Compound; Space group; Case; Theory; Result
NbRuGe; P-6m2; -; r2SCAN; "electronic density of states near the Fermi level (within about 0.2 eV) 0.472 states/eV per atom; average vF 5.952 10⁵ m/s; shear modulus (VRH average) 90.46 GPa; Young's modulus E in the Hill approximation 239.0 GPa; stiffness matrix element C11 400.4 GPa; stiffness matrix element C12 224.2 GPa"
K₆OSe₂; P-3m1; shear strain of +1.5% between the [1-100] and [0001] directions; HSE06+BSE; median optical transition energy 4.988 eV